Calculated properties

crystal	space group	case	theory	result
Ta6NbPdSe	P4/nmm, tetragonal	(001) surface	RPBE	E_ads(H) from RPBE 0.58 eV
Fe4Ni18AlB6	Imm2, orthorhombic	(011) surface	RPBE	E_ads(H) from RPBE -0.52 eV; RPBE adsorption energy of OH -0.22 eV; E_ads(H) − E_ads(OH) (RPBE) -0.29 eV